Simulation summary

r2SCAN with HSE06 band edges predicts that Li on Be's site in BeZnSi2P4 (I-4) (in the growth that favours it most) has a formation energy with Fermi level in mid gap of 0.60 eV. r2SCAN with HSE06 band edges gives substitutional Sr on the Y site (Sr(Y)) in cubic yttrium sesquioxide (#206) (Wyckoff 8a (0, 0, 0), at the chemical potential limit that most favors the defect) (remark: further charges may be stable) a formation energy with Fermi level in mid gap of -0.01 eV.